1. NiCoFe2 (P4/mmm): DFT-PBE lattice constant a 2.908 Å, lattice constant c 5.440 Å, density 8.279 g/cm³, mean distance to the nearest neighbour 2.463 Å, shortest distance between two atoms 2.462 Å
2. SnZnPt6 (P4/mmm), Ga at the Zn position, site fraction 1/4: DFT-PBE lattice constant a 5.652 Å, lattice constant c 3.994 Å, mean distance from the doped site to its 12 nearest neighbours 2.807 Å, change in volume per atom 0.090 %